First-principles data

Compound, Case, Theory, Calculated energy band gap [eV], experimental value
rock-salt TiN, "uniaxially strained by +2% along [001], zero transverse strain", r2SCAN+D3(BJ)-ATM, 0.00, "unstrained TiN (rock-salt (B1), Fm-3m): band gap 0 eV (a metal, no gap)"